Within HISS, the (11-20) surface of HgZn4SeTe4 [R3m] (6.4 Å film) is found to have an EA of 3.4 eV.